Calculated properties

α-cristobalite SiO2(101) with 4.9 single silanols per nm², after adding 2.5 HCl per nm², one impact of a neutral 25 eV Ar atom, incident along the normal, on a line that passes 1.64 Å from O 0.3 Å below the top and 1.97 Å from H at the top, slab at 0 K, depths below the host's highest atom, negative above it / r2SCAN molecular dynamics (remark: the total energy wasn't well conserved; one trajectory, not a mean) / gain in potential energy (at 1.2 fs) -0.01 eV / gain in potential energy (at 7.1 fs) 0.01 eV / gain in potential energy (at 13 fs) 0.05 eV / gain in potential energy (at 18.9 fs) 0.13 eV / gain in potential energy (at 24.9 fs) 0.61 eV / gain in potential energy (at 30.8 fs) 2.07 eV